Calculated properties

Q: What does r²SCAN give for La5Ga2Bi in I4/mcm, #140?
A: The Js is 0.044 T and the spin polarisation at the Fermi level is 22 %.

Q: What does r²SCAN give for CsMnRhAs2 in I-4m2?
A: The Js is 0.19 T and the spin polarisation at the Fermi level is -10 %.